Crystal	Case	Method	Remark	Result
amorphous SiO2 surface bearing 4.1 OH groups per nm²	reaction [C2H3O2]* + Mo(CO)6 → [C2H3O2]Mo(CO)5* + CO at a full inhibitor layer of acetic acid (bound by AcOH + OH* → C2H3O2* + H2O; 3.4 per nm²), surface cell area 1.45 nm², p = 10 Pa	transition-state theory on r2SCAN+rVV10	not checked against measurements; from a constrained structure, not a true saddle; one patch of a glass that a learned potential made; the slab has a lower form; with estimated vibrations	Arrhenius activation energy for reaction from the adsorbed state (250 °C) 1.38 eV; log10(A / s⁻¹) for the reaction from the adsorbed state at 250 °C 12.5; base-10 logarithm of the unimolecular rate constant from the adsorbed state in s⁻¹ at 250 °C -0.8; log10(k_−1/s⁻¹) for the reverse step at 250 °C 7.3; log10 of the reactive sticking coefficient at 250 °C -11.5
amorphous Si3N4 with 4.3×10¹⁴ cm⁻² NH2 and 4.3×10¹⁴ cm⁻² NH	reaction [C2H4S2]H* + HfCl4 → [C2H4S2]HfCl3* + HCl at a full inhibitor layer of 1,2-ethanedithiol (bound by ethanedithiol + NH2* → C2H5S2* + NH3; 3.4 per nm²), less one molecule per cell,, surface cell area 1.16 nm², p = 10 Pa	transition-state theory on optB88-vdW//r2SCAN+rVV10	not checked against measurements; a lower path may exist; its edge-sharing tetrahedra may be unusually reactive; one patch of a glass that a learned potential made; the reference layer relaxed to a lower form; the slab has a lower form; with estimated vibrations	Arrhenius activation energy for reaction from the adsorbed state (250 °C) 1.36 eV; base-10 logarithm of the unimolecular rate constant from the adsorbed state in s⁻¹ at 250 °C 0.1; log10(k_−1/s⁻¹) for the reverse step at 250 °C 9.9; log10 of the reactive sticking coefficient at 250 °C -6.1
pristine W(110)	reaction HBpin → B(pin)* + H* (HBpin = pinacolborane), surface cell area 1.13 nm², p = 10 Pa	transition-state theory on r2SCAN+rVV10	this method missed its lab check on sticking probabilities	Arrhenius activation energy for reaction from the adsorbed state (250 °C) 0.05 eV; log10(A / s⁻¹) for the reaction from the adsorbed state at 250 °C 13.4; base-10 logarithm of the unimolecular rate constant from the adsorbed state in s⁻¹ at 250 °C 13.0; log10(k_−1/s⁻¹) for the reverse step at 250 °C 10.4; log10 of the reactive sticking coefficient at 250 °C 0.0